Calculated properties

When In5Ga3P4As4 in Cm is calculated with GGA-PBEsol (remark: doubtful: the gap is so narrow that the bands may be inverted), the harmonic mean of the directional hole effective masses is 0.067 m_e.